Relaxed structures from a DFT study of these cases:
- P on Si's site with added H near the interface of Si4O5N2 on Si(001)
- P on Si's site near the interface of Si4O5N2 on Si(001)

They can include metastable forms and reference structures, such as a clean host or a free molecule. Learned potentials proposed many of the starting structures, and made any amorphous part.

A periodic cell (H7N22O54PSi153, charge +1, net moment 1 μB), relaxed in r2SCAN:
237
Lattice="11.5491 0 0 0 11.5491 0 -0.5436 -0.5228 28.8671" pbc="T T T"
O 10.914 7.295 0.154
O 3.308 11.326 0.32
O 0.399 11.351 0.297
Si 10.305 11.418 0.492
Si 2.201 3.56 0.649
Si 9.301 3.846 0.57
O 5.159 6.026 0.59
Si 4.949 11.25 0.624
Si 4.575 7.534 0.651
Si 5.205 3.287 0.823
Si 9.47 7.446 0.995
Si 2.274 7.591 1.006
Si 1.849 11.353 1.115
Si 9.561 1.789 1.805
O 5.546 8.071 1.847
Si 5.474 5.238 2.035
Si 1.79 5.529 2.011
Si 9.55 9.58 1.95
Si 5.486 1.458 2.131
Si 1.838 1.829 2.227
Si 9.374 5.519 2.227
Si 5.531 9.664 2.287
Si 1.818 9.424 2.373
Si 7.583 1.722 3.257
Si 11.351 1.861 3.404
Si 7.388 5.61 3.415
Si 11.402 5.561 3.418
Si 7.616 9.655 3.383
Si 3.644 5.562 3.496
Si 11.335 9.458 3.505
Si 3.696 1.726 3.625
Si 3.685 9.57 3.739
Si 7.492 3.653 4.727
Si 7.493 7.614 4.698
Si 7.578 -0.063 4.813
Si 11.35 7.5 4.801
Si 11.357 11.451 4.777
Si 3.693 3.69 4.907
Si 11.374 3.706 4.85
Si 3.692 7.513 4.865
Si 3.637 11.453 5.051
Si 9.402 7.533 6.125
Si 1.66 -0.109 6.249
Si 9.47 -0.102 6.189
Si 1.739 3.687 6.228
Si 5.638 3.678 6.206
Si 9.409 3.706 6.153
Si 1.728 7.536 6.176
Si 5.633 7.557 6.174
Si 5.655 11.431 6.22
Si 5.641 5.63 7.544
Si 9.41 5.634 7.532
Si 1.699 9.476 7.524
Si 5.609 9.48 7.541
Si 9.437 9.477 7.498
Si 1.714 1.789 7.607
Si 5.621 1.778 7.588
Si 9.444 1.803 7.564
Si 1.736 5.632 7.57
Si 3.672 1.764 8.912
Si 7.529 1.781 8.944
Si 3.689 5.638 8.906
Si 7.525 5.636 8.942
Si 11.345 5.637 8.917
Si 3.639 9.497 8.858
Si 7.531 9.481 8.896
Si 11.347 9.487 8.892
Si 11.352 1.79 8.951
Si 3.651 7.6 10.245
Si -0.191 -0.156 10.293
Si 3.65 -0.163 10.262
Si 7.513 -0.16 10.284
Si -0.189 3.706 10.289
Si 3.677 3.687 10.256
Si 7.514 3.705 10.29
Si -0.187 7.591 10.265
Si 7.522 7.579 10.282
Si 5.563 -0.155 11.626
Si 1.759 3.661 11.625
Si 5.581 3.705 11.64
Si 9.436 3.667 11.633
Si 1.736 7.566 11.644
Si 9.456 7.606 11.632
Si 5.567 7.664 11.609
Si 1.751 -0.161 11.658
Si 9.431 -0.152 11.651
Si 9.488 5.633 12.884
Si 5.511 5.716 12.877
Si 1.731 1.755 13.041
Si 5.568 1.75 12.987
Si 9.41 1.753 13.028
Si 1.74 5.59 12.953
Si 1.79 9.477 13.053
Si 5.619 9.542 13.088
Si 9.416 9.507 13.056
Si 7.502 5.79 14.057
Si -0.183 5.427 14.299
Si 3.638 5.673 14.341
Si -0.22 1.665 14.392
Si 7.464 1.728 14.378
Si 3.681 1.786 14.387
Si -0.174 9.466 14.357
Si 3.707 9.522 14.486
Si 7.539 9.645 14.518
Si 7.299 3.865 15.281
Si -0.177 7.425 15.497
Si 7.493 7.57 15.597
Si 3.643 3.746 15.714
Si -0.202 -0.238 15.818
Si 3.725 -0.078 15.826
Si 11.21 3.525 15.808
Si 3.728 7.555 15.837
Si 7.612 0 16.067
Si 9.024 3.855 16.75
Si 5.606 4.44 16.817
Si 9.451 7.098 16.801
P 1.652 7.335 16.845
Si 1.73 0.157 17.041
H 1.684 1.667 16.997
Si 1.688 3.911 17.013
Si 5.75 6.799 16.984
H 1.582 5.498 17.122
Si 5.573 -0.025 17.32
N 9.258 5.432 17.394
Si 9.671 -0.044 17.495
O 8.287 2.76 17.792
O 1.31 8.331 18.059
O 5.351 10.114 18.197
O 6.031 3.956 18.36
N 9.788 7.615 18.435
O 10.245 1.11 18.547
N 5.64 1.348 18.452
O 6.27 6.973 18.525
O 9.479 10.214 18.462
Si 6.89 2.6 18.63
O 2.045 3.525 18.555
Si 9.675 5.976 18.943
Si 1.838 -0.028 19.399
O 11.096 5.364 19.422
Si 9.389 8.926 19.44
O 3.392 8.675 19.525
Si 4.423 9.943 19.544
N 3.556 -0.102 19.622
Si 1.775 8.476 19.646
Si 4.543 1.313 19.83
Si 7.128 7.052 19.91
N 1.029 1.469 20.012
N 7.799 8.652 20.02
Si 10.847 1.319 20.064
O 7.4 2.321 20.128
Si 1.933 2.994 20.083
N 8.466 5.902 20.122
N 1.176 10.041 20.111
O 1.306 7.103 20.445
N 3.487 2.499 20.633
O 7.559 -0.309 20.796
Si 0.426 5.69 20.752
O 10.378 9.027 20.775
O 5.407 9.687 20.797
O 10.553 -0.002 20.938
O 10.141 2.518 20.898
O 1.342 4.314 20.93
H 6.126 6.828 20.951
Si 7.012 9.74 21.071
Si -0.13 10.217 21.227
Si 7.06 1.175 21.252
N 5.382 1.135 21.37
Si 9.017 5.65 21.732
N 10.766 5.888 21.995
H 2.941 0.471 22.124
Si 3.899 1.579 22.121
O 8.633 4.164 22.237
Si 9.259 2.679 22.278
O 8.013 1.646 22.466
O 8.105 6.718 22.534
O 7.311 9.28 22.604
O 0.513 10.397 22.706
Si 7.232 7.824 23.321
O 5.646 7.432 23.364
O 10.197 2.451 23.561
O 3.958 2.041 23.677
H 1.234 4.702 23.745
Si 10.976 6.177 23.7
O 10.82 7.762 24.047
Si 1.008 10.905 24.198
H 7.076 4.385 24.319
N 0.869 5.468 24.296
O 3.233 8.098 24.334
O 2.52 -0.067 24.389
O 9.651 5.553 24.424
O 0.068 0.576 24.665
Si 4.712 7.514 24.687
Si 3.587 1.033 24.947
N 7.846 7.753 24.916
Si 10.486 1.682 24.954
N 0.884 9.49 25.14
N 7.115 4.955 25.153
Si 8.393 6.085 25.308
Si 10.909 8.76 25.335
O 4.922 0.263 25.434
O 4.605 6.025 25.362
O 9.796 9.925 25.415
Si 2.205 8.507 25.547
O 9.2 0.929 25.588
N 5.386 8.617 25.822
O 10.978 2.808 25.986
Si 1.355 5.551 25.958
Si 7.067 8.831 26.036
N 7.279 10.552 26.023
O 3.032 1.945 26.158
Si 5.738 5.143 26.155
O 1.815 7.079 26.209
Si 8.905 11.021 26.233
O 2.482 4.468 26.38
Si 5.943 -0.083 26.664
O 10.876 7.913 26.704
O 2.969 9.381 26.659
N 5.104 3.672 26.787
N 8.877 6.146 26.932
Si 3.408 3.293 27.017
N 0.015 5.262 27.006
Si 4.464 9.1 27.176
O 6.499 1.298 27.307
Si -0.389 3.628 27.358
O 6.298 6.033 27.404
Si 10.463 6.512 27.418
O 7.468 8.377 27.549
O 9.237 11.019 27.824
Si 6.089 2.756 27.923
Si 7.632 6.788 27.938
N 5.111 10.535 27.888
O 0.736 2.831 28.189
O 4.387 7.886 28.222
O 9.912 3.62 28.352
O 7.447 3.451 28.461
H 1.209 7.319 28.52
N 3.198 2.999 28.733

A periodic cell (H7N22O54PSi153, charge +2), relaxed in r2SCAN:
237
Lattice="11.5491 0 0 0 11.5491 0 -0.5436 -0.5228 28.8671" pbc="T T T"
O 10.917 7.292 0.161
O 3.309 11.326 0.324
O 0.402 11.352 0.3
Si 10.309 11.416 0.496
Si 9.3 3.839 0.557
O 5.154 6.024 0.59
Si 4.95 11.253 0.621
Si 2.197 3.557 0.66
Si 4.576 7.535 0.651
Si 5.195 3.281 0.825
Si 9.473 7.446 1.002
Si 2.276 7.589 1.009
Si 1.852 11.353 1.118
Si 9.565 1.789 1.803
O 5.553 8.07 1.844
Si 5.477 5.236 2.031
Si 1.797 5.529 2.02
Si 9.558 9.579 1.955
Si 5.49 1.455 2.135
Si 1.842 1.826 2.235
Si 9.389 5.512 2.22
Si 5.539 9.664 2.28
Si 1.823 9.423 2.374
Si 7.59 1.722 3.254
Si 11.355 1.861 3.405
Si 7.398 5.606 3.405
Si 11.409 5.561 3.422
Si 7.622 9.655 3.381
Si 3.655 5.564 3.5
Si 11.342 9.458 3.507
Si 3.703 1.726 3.628
Si 3.694 9.571 3.734
Si 7.504 3.653 4.721
Si 7.503 7.612 4.692
Si 7.588 -0.063 4.809
Si 11.358 7.502 4.804
Si 11.365 11.451 4.775
Si 3.706 3.689 4.908
Si 11.382 3.705 4.852
Si 3.704 7.517 4.865
Si 3.646 11.451 5.049
Si 9.409 7.538 6.125
Si 1.669 -0.108 6.245
Si 9.48 -0.101 6.186
Si 1.751 3.688 6.226
Si 5.654 3.678 6.204
Si 9.418 3.706 6.153
Si 1.739 7.539 6.175
Si 5.647 7.561 6.173
Si 5.665 11.432 6.214
Si 5.656 5.632 7.539
Si 9.421 5.636 7.528
Si 1.712 9.48 7.522
Si 5.624 9.487 7.542
Si 9.447 9.483 7.499
Si 1.728 1.788 7.602
Si 5.639 1.776 7.584
Si 9.456 1.801 7.562
Si 1.75 5.634 7.564
Si 3.689 1.768 8.9
Si 7.544 1.769 8.946
Si 11.367 1.79 8.946
Si 3.704 5.64 8.898
Si 7.538 5.638 8.938
Si 11.358 5.639 8.909
Si 3.652 9.505 8.854
Si 7.543 9.498 8.902
Si 11.361 9.495 8.889
Si 3.688 3.688 10.245
Si 3.67 7.603 10.233
Si -0.171 -0.15 10.296
Si 7.534 -0.156 10.32
Si 3.675 -0.15 10.255
Si -0.176 3.708 10.281
Si 7.524 3.699 10.275
Si -0.168 7.595 10.253
Si 7.534 7.59 10.269
Si 1.78 -0.13 11.646
Si 1.771 3.663 11.617
Si 5.593 3.693 11.621
Si 9.443 3.654 11.615
Si 1.755 7.574 11.629
Si 9.471 7.621 11.61
Si 5.585 7.674 11.598
Si 5.566 -0.148 11.651
Si 9.472 -0.145 11.683
Si 9.474 5.637 12.831
Si 5.528 5.71 12.835
Si 1.76 5.598 12.94
Si 5.564 1.767 13.007
Si 1.853 9.5 13.016
Si 1.743 1.773 13.055
Si 9.438 1.774 13.057
Si 5.628 9.533 13.103
Si 9.466 9.49 13.072
Si 7.507 5.754 14.028
Si -0.22 5.395 14.238
Si 3.682 5.675 14.31
Si -0.081 9.51 14.341
Si -0.19 1.708 14.44
Si 7.475 1.721 14.381
Si 3.673 1.811 14.421
Si 3.714 9.504 14.519
Si 7.571 9.672 14.509
Si 7.306 3.853 15.287
Si 0.163 7.387 15.322
Si 7.419 7.571 15.512
Si 3.638 3.804 15.74
Si -0.186 -0.223 15.84
Si 3.737 -0.075 15.829
Si 11.24 3.609 15.856
Si 3.753 7.5 15.859
Si 7.616 0.001 16.076
H 10.549 7.596 16.321
Si 9.019 3.837 16.768
Si 5.621 4.435 16.83
P 1.762 6.88 16.904
Si 9.146 7.059 16.938
Si 1.75 0.203 17.029
H 1.727 1.708 17.028
Si 1.707 4.247 17.048
Si 5.758 6.781 16.989
Si 5.576 -0.036 17.327
N 9.223 5.417 17.445
Si 9.658 -0.059 17.504
O 8.28 2.74 17.795
O 1.325 7.853 18.115
O 5.359 10.105 18.205
N 5.631 1.341 18.447
O 6.038 3.95 18.369
O 10.228 1.102 18.542
O 6.34 6.973 18.505
N 9.675 7.614 18.467
O 9.431 10.207 18.476
Si 6.883 2.582 18.641
O 1.976 3.743 18.566
Si 9.677 5.97 19.003
Si 1.832 -0.054 19.357
O 11.127 5.423 19.439
O 3.386 8.649 19.453
Si 9.333 8.942 19.486
Si 4.408 9.925 19.537
N 3.544 -0.12 19.615
Si 1.785 8.37 19.634
Si 4.524 1.305 19.819
N 1.031 1.487 19.941
Si 7.12 7.031 19.944
N 1.156 9.968 20.004
Si 10.851 1.314 20.052
O 7.392 2.3 20.134
Si 1.915 3.029 20.052
N 7.76 8.643 20.075
N 8.46 5.88 20.159
N 3.473 2.517 20.576
O 1.335 7.085 20.581
O 7.515 -0.325 20.817
Si 0.426 5.685 20.818
O 10.365 9.009 20.776
O 5.36 9.665 20.811
O 10.602 -0.027 20.907
O 10.128 2.491 20.901
H 6.079 6.777 20.937
O 1.309 4.287 20.972
Si 6.96 9.731 21.116
Si -0.1 10.178 21.189
Si 7.032 1.167 21.267
N 5.348 1.143 21.364
Si 8.998 5.632 21.778
N 10.742 5.869 22.024
H 2.872 0.531 22.092
Si 3.864 1.609 22.102
O 8.607 4.14 22.248
Si 9.245 2.659 22.288
O 7.995 1.627 22.474
O 8.076 6.719 22.538
O 7.265 9.279 22.644
O 0.585 10.361 22.646
Si 7.206 7.813 23.349
O 5.626 7.407 23.374
O 10.185 2.449 23.566
O 3.94 2.051 23.661
Si 10.959 6.165 23.728
H 1.153 4.633 23.791
O 10.806 7.75 24.061
Si 1.023 10.884 24.161
N 0.856 5.454 24.304
O 3.223 8.093 24.334
O 2.527 -0.072 24.369
H 7.07 4.356 24.356
O 9.622 5.543 24.427
O 0.055 0.547 24.588
Si 4.696 7.506 24.7
Si 3.584 1.036 24.935
Si 10.502 1.664 24.945
N 7.831 7.745 24.933
N 0.877 9.484 25.119
N 7.098 4.953 25.17
Si 8.375 6.079 25.328
Si 10.903 8.757 25.343
O 4.926 0.277 25.421
O 4.587 6.025 25.387
O 9.788 9.917 25.42
Si 2.195 8.501 25.544
O 9.221 0.924 25.602
N 5.375 8.621 25.823
O 11.039 2.779 25.969
Si 1.346 5.544 25.966
Si 7.055 8.834 26.048
N 7.275 10.554 26.025
O 3.024 1.943 26.148
Si 5.723 5.143 26.175
O 1.801 7.074 26.204
Si 8.903 11.017 26.241
O 2.47 4.46 26.39
Si 5.939 -0.076 26.659
O 10.877 7.909 26.712
O 2.953 9.378 26.657
N 5.092 3.668 26.796
N 8.87 6.15 26.946
Si 3.399 3.285 27.02
N 0.002 5.25 27.008
Si 4.45 9.106 27.174
O 6.501 1.302 27.305
Si -0.391 3.609 27.347
O 6.291 6.036 27.418
Si 10.459 6.508 27.426
O 7.455 8.38 27.561
O 9.234 11.008 27.831
Si 6.078 2.753 27.93
N 5.099 10.544 27.879
Si 7.625 6.792 27.952
O 0.718 2.829 28.213
O 4.379 7.894 28.224
O 9.875 3.575 28.293
O 7.42 3.46 28.489
H 1.21 7.311 28.523
N 3.188 2.989 28.735

A periodic cell (H7N22O54PSi153), relaxed in r2SCAN:
237
Lattice="11.5491 0 0 0 11.5491 0 -0.5436 -0.5228 28.8671" pbc="T T T"
O 10.919 7.294 0.157
O 0.399 11.345 0.3
O 3.308 11.319 0.327
Si 10.305 11.417 0.5
Si 2.198 3.558 0.648
Si 9.304 3.843 0.559
O 5.156 6.024 0.589
Si 4.952 11.255 0.626
Si 4.577 7.535 0.651
Si 5.195 3.283 0.818
Si 9.475 7.445 1
Si 2.277 7.581 1.014
Si 1.849 11.346 1.121
Si 9.565 1.788 1.808
O 5.56 8.069 1.837
Si 5.475 5.231 2.033
Si 1.797 5.519 2.022
Si 9.556 9.575 1.96
Si 5.487 1.459 2.132
Si 1.84 1.824 2.228
Si 9.385 5.511 2.223
Si 5.539 9.66 2.286
Si 1.821 9.416 2.377
Si 7.587 1.713 3.262
Si 11.356 1.85 3.41
Si 11.407 5.547 3.427
Si 7.395 5.592 3.414
Si 7.62 9.642 3.39
Si 3.653 5.549 3.505
Si 11.341 9.445 3.513
Si 3.698 1.716 3.629
Si 3.692 9.556 3.738
Si 7.498 3.638 4.736
Si 7.5 7.596 4.703
Si 7.584 -0.076 4.819
Si 11.357 7.486 4.81
Si 11.364 11.438 4.783
Si 3.701 3.674 4.918
Si 11.379 3.691 4.862
Si 3.699 7.501 4.872
Si 3.642 11.437 5.05
Si 9.409 7.515 6.135
Si 1.746 3.667 6.24
Si 5.646 3.654 6.221
Si 9.415 3.683 6.167
Si 1.736 7.518 6.186
Si 5.641 7.539 6.183
Si 5.658 11.411 6.222
Si 9.477 11.429 6.195
Si 1.668 11.422 6.255
Si 9.418 5.613 7.543
Si 1.708 9.458 7.534
Si 9.445 9.459 7.508
Si 5.628 1.747 7.602
Si 1.723 1.765 7.619
Si 9.452 1.775 7.579
Si 1.744 5.613 7.58
Si 5.648 5.61 7.555
Si 5.616 9.464 7.551
Si 3.679 1.733 8.929
Si 3.697 5.614 8.918
Si 11.354 5.613 8.929
Si 3.646 9.474 8.871
Si 7.538 9.465 8.906
Si 11.358 9.464 8.905
Si 7.537 1.734 8.959
Si 11.363 1.759 8.967
Si 7.533 5.612 8.953
Si -0.174 -0.188 10.318
Si -0.179 3.678 10.301
Si 3.682 3.66 10.266
Si 7.516 3.665 10.283
Si -0.172 7.567 10.277
Si 3.658 7.576 10.258
Si 7.529 7.564 10.285
Si 7.53 11.35 10.328
Si 3.657 11.355 10.288
Si 1.767 3.635 11.642
Si 9.43 3.623 11.623
Si 5.592 3.672 11.64
Si 5.579 7.641 11.616
Si 9.463 7.587 11.632
Si 1.762 -0.202 11.695
Si 5.566 -0.201 11.661
Si 9.462 -0.199 11.698
Si 1.747 7.534 11.664
Si 9.468 5.599 12.846
Si 5.522 5.686 12.866
Si 5.572 1.722 12.997
Si 9.434 1.729 13.05
Si 1.752 5.561 12.974
Si 1.743 1.727 13.061
Si 1.811 9.431 13.096
Si 9.464 9.449 13.111
Si 5.604 9.491 13.13
Si 7.506 5.768 14.053
Si -0.226 5.394 14.248
Si 3.678 5.65 14.337
Si -0.198 1.663 14.43
Si 7.474 1.698 14.38
Si 3.693 1.753 14.41
Si -0.122 9.366 14.448
Si 7.55 9.605 14.527
Si 3.701 9.407 14.567
Si 7.328 3.838 15.274
Si -0.144 7.282 15.567
Si 7.489 7.538 15.611
Si 3.671 3.735 15.711
Si -0.179 -0.265 15.825
Si 3.739 -0.133 15.822
Si -0.281 3.567 15.817
Si 3.639 7.42 15.942
Si 7.617 -0.034 16.067
Si 9.055 3.836 16.741
Si 5.637 4.433 16.797
Si 9.447 7.067 16.802
Si 1.748 4.291 16.937
Si 1.754 0.192 17.014
H 1.736 1.692 16.974
Si 5.727 6.787 16.977
P 1.518 6.762 17.059
Si 5.575 -0.056 17.327
N 9.22 5.408 17.413
Si 9.68 -0.06 17.484
O 8.301 2.734 17.772
O 1.559 8.268 17.951
H 0.66 6.338 18.104
O 5.347 10.11 18.244
O 6.05 3.949 18.346
N 5.65 1.342 18.429
N 9.761 7.593 18.449
O 10.228 1.1 18.54
O 1.974 3.766 18.494
O 6.24 6.977 18.529
O 9.472 10.202 18.453
Si 6.902 2.591 18.607
Si 9.607 5.958 18.961
Si 1.834 0.002 19.343
Si 9.378 8.921 19.437
O 10.979 5.292 19.503
Si 1.783 8.476 19.549
N 3.547 -0.075 19.624
Si 4.412 9.962 19.594
O 3.406 8.692 19.667
Si 4.533 1.344 19.787
N 1.032 1.543 19.923
Si 7.084 7.082 19.913
Si 10.858 1.349 20.037
Si 1.921 3.09 19.979
N 7.783 8.674 20.027
N 1.152 10.058 20.015
O 7.401 2.332 20.114
N 8.403 5.92 20.144
O 1.241 7.127 20.4
N 3.478 2.565 20.541
Si 0.392 5.715 20.748
O 7.559 -0.277 20.819
O 10.363 9.054 20.771
O 5.412 9.748 20.848
O 10.607 0.035 20.939
O 10.126 2.525 20.887
O 1.336 4.355 20.922
H 6.087 6.892 20.966
Si 7.017 9.769 21.085
Si 7.036 1.207 21.245
Si -0.106 10.225 21.174
N 5.353 1.19 21.344
Si 8.999 5.669 21.735
N 10.745 5.919 22.01
H 2.856 0.592 22.075
Si 3.861 1.658 22.062
O 8.633 4.18 22.244
Si 9.247 2.69 22.265
O 7.981 1.682 22.468
O 8.096 6.722 22.568
O 7.33 9.3 22.619
O 0.557 10.375 22.659
Si 7.233 7.846 23.33
O 5.645 7.458 23.372
O 3.948 2.074 23.64
O 10.18 2.455 23.553
H 1.27 4.772 23.71
Si 10.963 6.195 23.703
O 10.799 7.778 24.062
Si 1.018 10.901 24.15
H 7.079 4.398 24.328
N 0.861 5.489 24.295
O 3.23 8.108 24.338
O 2.526 -0.053 24.355
O 9.654 5.563 24.451
O 0.06 0.564 24.612
Si 4.71 7.531 24.691
Si 3.588 1.058 24.905
Si 10.495 1.68 24.932
N 7.838 7.769 24.93
N 0.884 9.502 25.125
N 7.115 4.968 25.163
Si 8.389 6.104 25.314
Si 10.909 8.776 25.341
O 4.92 0.289 25.415
O 4.605 6.042 25.368
O 9.793 9.935 25.434
Si 2.199 8.517 25.544
O 9.216 0.94 25.6
N 5.38 8.634 25.829
O 11.017 2.797 25.965
Si 1.349 5.562 25.953
Si 7.061 8.847 26.046
N 7.275 10.568 26.027
O 3.033 1.963 26.126
Si 5.737 5.158 26.161
O 1.813 7.089 26.214
Si 8.903 11.035 26.243
O 2.478 4.481 26.382
Si 5.932 -0.066 26.652
O 10.885 7.926 26.714
O 2.959 9.392 26.66
N 5.099 3.686 26.788
N 8.872 6.168 26.94
Si 3.404 3.3 27.005
N 0.006 5.266 26.997
Si 4.453 9.114 27.178
O 6.494 1.312 27.297
Si -0.392 3.625 27.338
O 6.295 6.046 27.413
Si 10.462 6.522 27.418
O 7.456 8.393 27.563
O 9.229 11.027 27.836
Si 6.08 2.765 27.923
Si 7.629 6.804 27.947
N 5.1 10.553 27.881
O 0.722 2.84 28.196
O 4.375 7.899 28.224
O 9.886 3.597 28.304
O 7.43 3.459 28.479
H 1.215 7.299 28.525
N 3.191 2.992 28.721

A periodic cell (H7N22O54PSi153), relaxed in r2SCAN:
237
Lattice="11.5491 0 0 0 11.5491 0 -0.5436 -0.5228 28.8671" pbc="T T T"
O 10.915 7.299 0.155
O 0.398 11.339 0.296
O 3.309 11.315 0.324
Si 10.303 11.414 0.492
Si 2.201 3.552 0.636
Si 9.303 3.845 0.577
O 5.16 6.02 0.59
Si 4.951 11.247 0.626
Si 4.577 7.529 0.651
Si 5.207 3.283 0.818
Si 9.471 7.441 0.998
Si 2.276 7.579 1.011
Si 1.849 11.341 1.117
Si 9.563 1.782 1.808
O 5.555 8.065 1.84
Si 5.475 5.229 2.036
Si 1.791 5.513 2.011
Si 9.551 9.573 1.955
Si 5.488 1.455 2.129
Si 1.839 1.821 2.221
Si 9.372 5.514 2.232
Si 5.535 9.656 2.289
Si 1.82 9.413 2.377
Si 7.585 1.709 3.262
Si 11.356 1.846 3.407
Si 11.403 5.543 3.421
Si 7.387 5.595 3.422
Si 7.617 9.641 3.39
Si 3.645 5.544 3.498
Si 11.337 9.442 3.509
Si 3.696 1.713 3.624
Si 3.689 9.554 3.741
Si 7.496 3.636 4.735
Si 7.496 7.597 4.706
Si 7.582 -0.079 4.82
Si 11.355 7.481 4.804
Si 11.362 11.434 4.782
Si 3.697 3.672 4.913
Si 11.377 3.688 4.856
Si 3.695 7.495 4.868
Si 3.642 11.437 5.051
Si 9.409 7.508 6.13
Si 1.743 3.665 6.236
Si 5.642 3.654 6.217
Si 9.414 3.682 6.163
Si 1.733 7.513 6.182
Si 5.635 7.534 6.181
Si 5.658 11.411 6.227
Si 9.476 11.424 6.195
Si 1.666 11.419 6.254
Si 9.418 5.609 7.542
Si 9.447 9.449 7.502
Si 1.706 9.452 7.53
Si 5.613 9.455 7.548
Si 1.72 1.764 7.616
Si 5.628 1.752 7.602
Si 9.451 1.776 7.574
Si 1.742 5.609 7.578
Si 5.646 5.607 7.555
Si 3.677 1.735 8.925
Si 3.694 5.611 8.918
Si 11.352 5.61 8.929
Si 7.539 9.445 8.896
Si 3.644 9.467 8.867
Si 11.356 9.455 8.901
Si 7.538 1.744 8.959
Si 11.359 1.759 8.964
Si 7.532 5.607 8.953
Si -0.18 3.676 10.301
Si 3.682 3.659 10.268
Si 7.526 3.672 10.3
Si -0.174 7.562 10.281
Si 3.655 7.572 10.26
Si 7.531 7.551 10.294
Si 7.527 11.341 10.293
Si -0.181 11.357 10.305
Si 3.656 11.353 10.275
Si 1.765 3.631 11.642
Si 9.446 3.641 11.647
Si 5.591 3.671 11.645
Si 5.575 7.628 11.62
Si 9.466 7.577 11.645
Si 5.576 11.335 11.631
Si 1.758 -0.206 11.674
Si 9.443 -0.205 11.667
Si 1.745 7.527 11.67
Si 9.508 5.609 12.902
Si 5.512 5.679 12.887
Si 1.741 1.714 13.046
Si 5.591 1.699 12.969
Si 9.418 1.711 13.022
Si 1.75 5.55 12.984
Si 1.796 9.438 13.083
Si 5.608 9.496 13.115
Si 9.445 9.461 13.093
Si 7.51 5.776 14.053
Si -0.175 5.418 14.335
Si -0.221 1.616 14.388
Si 3.714 1.702 14.365
Si 7.475 1.706 14.375
Si 3.655 5.622 14.366
Si -0.149 9.377 14.419
Si 3.702 9.421 14.534
Si 7.543 9.609 14.525
Si 7.32 3.849 15.274
Si -0.067 7.361 15.624
Si 7.485 7.54 15.613
Si 3.707 3.644 15.673
Si -0.187 -0.277 15.821
Si 3.727 -0.144 15.829
Si 11.217 3.479 15.783
Si 3.602 7.463 15.912
Si 7.616 -0.021 16.064
Si 9.046 3.847 16.74
H 1.68 5.319 16.699
Si 5.622 4.431 16.801
Si 9.473 7.095 16.786
Si 1.734 3.836 16.898
Si 1.737 0.141 17.049
H 1.728 1.651 16.977
Si 5.701 6.797 16.975
P 1.623 7.211 17.185
Si 5.574 -0.037 17.322
N 9.253 5.425 17.391
Si 9.679 -0.043 17.485
O 8.302 2.749 17.78
O 1.326 8.634 18.026
O 5.348 10.126 18.235
O 6.05 3.959 18.35
N 5.649 1.356 18.435
N 9.76 7.621 18.44
O 10.25 1.118 18.538
O 2.019 3.626 18.5
O 6.249 6.97 18.52
O 9.456 10.231 18.466
Si 6.903 2.601 18.611
Si 9.647 5.981 18.937
Si 1.828 0.036 19.404
O 11.058 5.367 19.432
Si 9.372 8.94 19.438
N 3.551 -0.054 19.625
Si 1.735 8.586 19.623
O 3.368 8.725 19.599
Si 4.404 9.978 19.574
Si 4.542 1.356 19.803
Si 7.104 7.066 19.899
Si 10.847 1.374 20.047
N 1.025 1.551 19.987
Si 1.935 3.079 20.023
N 7.779 8.667 20.024
O 7.409 2.328 20.114
N 8.442 5.914 20.124
N 1.167 10.141 20.164
O 1.234 7.202 20.41
N 3.487 2.56 20.589
Si 0.42 5.757 20.716
O 7.551 -0.289 20.815
O 10.354 9.091 20.775
O 5.394 9.73 20.83
O 10.128 2.572 20.879
O 1.369 4.399 20.896
O 10.545 0.077 20.959
H 6.112 6.85 20.952
Si 7.001 9.758 21.077
Si 7.051 1.2 21.245
Si -0.159 10.282 21.238
N 5.37 1.186 21.355
Si 9.018 5.672 21.723
N 10.766 5.922 21.988
H 2.897 0.555 22.097
Si 3.882 1.64 22.086
Si 9.257 2.702 22.267
O 8.641 4.191 22.257
O 8.001 1.68 22.461
O 8.11 6.731 22.546
O 7.31 9.296 22.613
O 0.446 10.434 22.741
Si 7.234 7.838 23.32
O 5.648 7.441 23.368
O 10.199 2.44 23.546
O 3.959 2.065 23.66
H 1.299 4.786 23.704
Si 10.978 6.196 23.688
O 10.82 7.779 24.051
Si 0.996 10.928 24.21
H 7.081 4.404 24.31
N 0.869 5.485 24.295
O 3.233 8.104 24.339
O 2.516 -0.049 24.37
O 9.665 5.57 24.434
O 0.079 0.601 24.723
Si 4.713 7.521 24.687
Si 3.587 1.051 24.921
N 7.846 7.763 24.919
Si 10.473 1.697 24.954
N 0.887 9.506 25.148
N 7.123 4.964 25.151
Si 8.399 6.098 25.304
Si 10.911 8.774 25.336
O 4.915 0.272 25.425
O 4.608 6.031 25.362
O 9.796 9.937 25.419
Si 2.205 8.518 25.549
O 9.187 0.939 25.584
N 5.385 8.62 25.827
O 10.933 2.837 25.987
Si 1.356 5.563 25.954
Si 7.066 8.836 26.038
N 7.274 10.557 26.024
O 3.035 1.96 26.139
Si 5.745 5.149 26.152
O 1.817 7.091 26.215
Si 8.9 11.031 26.233
O 2.486 4.482 26.381
Si 5.934 -0.079 26.656
O 10.876 7.927 26.708
O 2.971 9.39 26.66
N 5.108 3.679 26.784
N 8.878 6.156 26.932
Si 3.411 3.3 27.008
N 0.017 5.275 27.004
Si 4.463 9.102 27.178
O 6.493 1.301 27.3
Si -0.394 3.643 27.359
O 6.301 6.035 27.406
Si 10.464 6.524 27.417
O 7.465 8.382 27.553
O 9.235 11.027 27.824
Si 6.091 2.76 27.919
Si 7.634 6.792 27.939
N 5.109 10.538 27.887
O 0.741 2.834 28.168
O 4.38 7.886 28.222
O 9.928 3.641 28.38
O 7.459 3.442 28.451
H 1.213 7.308 28.524
N 3.201 2.994 28.723
